Calculated properties

According to r²SCAN+D3(BJ)-ATM, a neutral sulfur vacancy (site 2 of 3) in a sheet of Bi₅SbS₃Te₆ (30-atom cell, from the pure elements) (remark: doubtful: it includes the strain energy of another functional's geometry) has an E_form of 1.60 eV.

According to rVV10, a neutral hydrogen vacancy (site 1 of 3) in Be₂H₃BO₅ in P1 (33-atom cell, from the pure elements) has an E_form of 3.08 eV.